GaAs (gallium(III) arsenide), silver substitutional on gallium, 1E20 defects/cc, defect charge -2, free-carrier scattering off
functional: HSE06 (partly with r²SCAN force constants) + T-matrix and Boltzmann transport
remark: the same calculation in r2SCAN missed its lab check on dopants that give free carriers; the defect's scattering is probably a little low
defect contribution to the mean phonon scattering rate at 0.5 THz: 0.034 ns⁻¹
defect contribution to the mean phonon scattering rate at 1 THz: 1.0 ns⁻¹
defect contribution to the mean phonon scattering rate at 1.5 THz: 81 ns⁻¹
defect contribution to the mean phonon scattering rate at 2 THz: 62 ns⁻¹
defect contribution to the mean phonon scattering rate at 3 THz: 59 ns⁻¹
defect contribution to the mean phonon scattering rate at 4 THz: 4.9 ns⁻¹

3C-SiC (F-43m), Cl on C's site, charge +3, no free-carrier scattering, 1e20 defects/cm³
functional: r²SCAN + T-matrix and Boltzmann transport
remark: this method missed its lab check on dopants that give free carriers; the defect's scattering is probably a little low
defect contribution to the mean phonon scattering rate at 2 THz: 0.16 ns⁻¹
defect contribution to the mean phonon scattering rate at 3 THz: 0.96 ns⁻¹
defect contribution to the mean phonon scattering rate at 4 THz: 4.1 ns⁻¹
defect contribution to the mean phonon scattering rate at 6 THz: 90 ns⁻¹
defect contribution to the mean phonon scattering rate at 8 THz: 160 ns⁻¹
defect contribution to the mean phonon scattering rate at 12 THz: 96 ns⁻¹

InP (indium(III) phosphide), yttrium substitutional on indium, defect conc. 1E20/cm³, charge 0
functional: r²SCAN + T-matrix and Boltzmann transport
remark: this method missed its lab check
defect contribution to the mean phonon scattering rate at 0.5 THz: 0.11 ns⁻¹
defect contribution to the mean phonon scattering rate at 1 THz: 2.7 ns⁻¹
defect contribution to the mean phonon scattering rate at 1.5 THz: 31 ns⁻¹
defect contribution to the mean phonon scattering rate at 2 THz: 36 ns⁻¹
defect contribution to the mean phonon scattering rate at 3 THz: 9.9 ns⁻¹

wurtzite ZnO (P63mc), P on Zn's site, charge +3, no free-carrier scattering, 1e20 defects/cm³
functional: HSE06 (partly with r²SCAN force constants) + T-matrix and Boltzmann transport
remark: the same calculation in r2SCAN missed its lab check on dopants that give free carriers; the defect's scattering is probably a little low; the longest shear waves are probably too slow
defect contribution to the mean phonon scattering rate at 0.5 THz: 0.097 ns⁻¹
defect contribution to the mean phonon scattering rate at 1 THz: 1.5 ns⁻¹

AlN (aluminum nitride), carbon at an interstitial site, 1E20 defects/cc, defect charge -2, free-carrier scattering off
functional: HSE06 (partly with r²SCAN force constants) + T-matrix and Boltzmann transport
remark: the same calculation in r2SCAN missed its lab check on dopants that give free carriers; the defect's scattering is probably a little low; from a small supercell, whose images affect the defect strongly
defect contribution to the mean phonon scattering rate at 2 THz: 1.6 ns⁻¹
defect contribution to the mean phonon scattering rate at 3 THz: 9.7 ns⁻¹
defect contribution to the mean phonon scattering rate at 4 THz: 40 ns⁻¹
defect contribution to the mean phonon scattering rate at 6 THz: 210 ns⁻¹
defect contribution to the mean phonon scattering rate at 8 THz: 150 ns⁻¹
defect contribution to the mean phonon scattering rate at 12 THz: 140 ns⁻¹

cubic boron arsenide, tin substitutional on boron, 1E20 defects/cc, defect charge +1, free-carrier scattering off
functional: HSE06 (partly with r²SCAN force constants) + T-matrix and Boltzmann transport
remark: the same calculation in r2SCAN missed its lab check on dopants that give free carriers; from a small supercell, whose images affect the defect strongly
defect contribution to the mean phonon scattering rate at 1.5 THz: 0.86 ns⁻¹
defect contribution to the mean phonon scattering rate at 2 THz: 4.6 ns⁻¹
defect contribution to the mean phonon scattering rate at 3 THz: 290 ns⁻¹
defect contribution to the mean phonon scattering rate at 4 THz: 67 ns⁻¹
defect contribution to the mean phonon scattering rate at 6 THz: 66 ns⁻¹
defect contribution to the mean phonon scattering rate at 8 THz: 43 ns⁻¹

beta-gallia (C2/m), germanium substitutional on gallium, Ga_tet site, +1 charge state, n<sub>def</sub> = 1×10²⁰ cm⁻³, scattering by free carriers not included
functional: r²SCAN + T-matrix and Boltzmann transport
remark: this method missed its lab check on dopants that give free carriers; the defect's scattering is probably a little low; the longest shear waves are probably too slow
defect contribution to the mean phonon scattering rate at 1 THz: 0.024 ns⁻¹

Si (silicon), zinc at an interstitial site, defect conc. 1E20/cm³, charge 0
functional: HSE06 (partly with r²SCAN force constants) + T-matrix and Boltzmann transport
remark: the same calculation in r2SCAN missed its lab check; from a small supercell, whose images affect the defect strongly
defect contribution to the mean phonon scattering rate at 1 THz: 0.22 ns⁻¹
defect contribution to the mean phonon scattering rate at 1.5 THz: 1.7 ns⁻¹
defect contribution to the mean phonon scattering rate at 2 THz: 12 ns⁻¹
defect contribution to the mean phonon scattering rate at 3 THz: 300 ns⁻¹
defect contribution to the mean phonon scattering rate at 4 THz: 110 ns⁻¹
defect contribution to the mean phonon scattering rate at 6 THz: 120 ns⁻¹

cubic diamond (carbon), boron at an interstitial site, 1E20 defects/cc, defect charge -1, free-carrier scattering off
functional: HSE06 (partly with r²SCAN force constants) + T-matrix and Boltzmann transport
remark: the same calculation in r2SCAN missed its lab check on dopants that give free carriers; from a small supercell, whose images affect the defect strongly
defect contribution to the mean phonon scattering rate at 4 THz: 0.32 ns⁻¹
defect contribution to the mean phonon scattering rate at 6 THz: 2.0 ns⁻¹
defect contribution to the mean phonon scattering rate at 8 THz: 8.8 ns⁻¹
defect contribution to the mean phonon scattering rate at 12 THz: 170 ns⁻¹
defect contribution to the mean phonon scattering rate at 16 THz: 140 ns⁻¹
defect contribution to the mean phonon scattering rate at 24 THz: 110 ns⁻¹

ZnInGaO<sub>4</sub> (indium gallium zinc oxide) (R3m), gold substitutional on gallium, ordered structure, neutral charge state, defect concentration 1×10²⁰ cm⁻³
functional: PBEsol (partly with r²SCAN force constants) + T-matrix and Boltzmann transport
remark: the same calculation in r2SCAN missed its lab check; the real, disordered material conducts heat much less well
defect contribution to the mean phonon scattering rate at 0.5 THz: 0.049 ns⁻¹
defect contribution to the mean phonon scattering rate at 1 THz: 1.8 ns⁻¹
defect contribution to the mean phonon scattering rate at 1.5 THz: 59 ns⁻¹
defect contribution to the mean phonon scattering rate at 2 THz: 37 ns⁻¹
defect contribution to the mean phonon scattering rate at 3 THz: 63 ns⁻¹
defect contribution to the mean phonon scattering rate at 4 THz: 60 ns⁻¹

zinc-blende GeSi (F-43m), interstitial Ni, ordered model, neutral, 1e20 defects/cm³
functional: r²SCAN + T-matrix and Boltzmann transport
remark: this method missed its lab check; the real, disordered material conducts heat much less well; rough, as an atom is too loosely held to be harmonic
defect contribution to the mean phonon scattering rate at 0.5 THz: 0.0095 ns⁻¹
defect contribution to the mean phonon scattering rate at 1 THz: 0.20 ns⁻¹
defect contribution to the mean phonon scattering rate at 1.5 THz: 3.6 ns⁻¹
defect contribution to the mean phonon scattering rate at 2 THz: 8.5 ns⁻¹
defect contribution to the mean phonon scattering rate at 3 THz: 51 ns⁻¹
defect contribution to the mean phonon scattering rate at 4 THz: 70 ns⁻¹

BN (boron nitride) (F-43m), phosphorus substitutional on nitrogen, defect conc. 1E20/cm³, charge 0
functional: r²SCAN + T-matrix and Boltzmann transport
remark: this method missed its lab check
defect contribution to the mean phonon scattering rate at 3 THz: 0.057 ns⁻¹
defect contribution to the mean phonon scattering rate at 4 THz: 0.19 ns⁻¹
defect contribution to the mean phonon scattering rate at 6 THz: 1.2 ns⁻¹
defect contribution to the mean phonon scattering rate at 8 THz: 5.1 ns⁻¹
defect contribution to the mean phonon scattering rate at 12 THz: 94 ns⁻¹
defect contribution to the mean phonon scattering rate at 16 THz: 120 ns⁻¹